crystal & symmetry & case & theory & remark & formation energy [eV] \\
\hline
RbO$_{4}$Br & Pnma, no. 62 & Va$_{\mathrm{Br}}$ (q = 0) center, pure-element reservoirs, 48-atom supercell & MS0 & doubtful: it includes the strain energy of another functional's geometry & 0.43 \\